Calculated properties

Compound	Symmetry	Theory	Computed band gap with spin-orbit coupling [eV]
Ra₂CaReO₆	No. 225	r2SCAN	0.00
Ce₃Y₂ThN₆	No. 12	r2SCAN	0.00
K₂TlCu₂Cl₇	No. 139	HSE06	0.00
Ca₂Sc₄Bi₃O₂	No. 139	r2SCAN	0.00
NiPt₂In₄	No. 166	r2SCAN	0.00
Y₂MnPt₃Ga₄	No. 115	r2SCAN	0.00
HfNbRu₂	No. 123	r2SCAN	0.00
Mg₁₆PtZn₁₂	No. 8	r2SCAN	0.00